r2SCAN meta-GGA run on wurtzite ZnO (P63mc), N on O's site next to interstitial Zn, charge +1, C1 symmetry, local vibrational mode: the 2nd highest of 3 found about its light atoms (remark: its lab check passed, but had no case like this; may lie within the host's longitudinal optical band) finished: wave number within the harmonic approximation = 598 1/cm
r2SCAN+rVV10 run on α-cristobalite SiO₂(101) slab bearing 4.9 single silanols (≡Si-OH) per square nanometer of surface, band of the antisymmetric deformation of CH3 bonded to N (12 modes per cell) at the reacting site before the step O-Mo(NMe2)3* → O-MoH(NMe2)2* + MeN=CH2 (earlier: Mo(NMe2)4 binds at O-H and loses NMe2 as HNMe2), cell area 1.6 nm² (remark: such values missed their lab check in r2SCAN+rVV10) finished: intensity-weighted band center in the harmonic approximation = 1475 1/cm, vibrational wavenumber in the harmonic approximation with hydrogen exchanged for deuterium = 1061 1/cm
r2SCAN meta-GGA run on zinc-blende InP (F4̄3m), defect pair of Si replacing In and Be replacing In (Si_{In}–Be_{In}), charge 0, Cs symmetry, local vibrational mode: the 6th highest of 12 found about its light atoms (remark: further local modes may be missing; the cell may be too small) finished: wave number within the harmonic approximation = 363 1/cm, harmonic wavenumber for ²⁸Si → ³⁰Si isotopic substitution at the Si atom of the defect = 362 1/cm
DFT (PBEsol) run on bare Ge(100), with buckled dimers (p(2×2)), band of the rock of CH3 bonded to N (mixed with the rock of CH3 bonded to C; the lower in wavenumber of 2 such; 4 modes per cell) at the reacting site after the step Hf(NEtMe)4 → Hf(NEtMe)3* + NEtMe*, 1.3 nm² cell (remark: another conformer than in r2SCAN+rVV10; the product may have lower forms) finished: intensity-weighted band center in the harmonic approximation = 1076 1/cm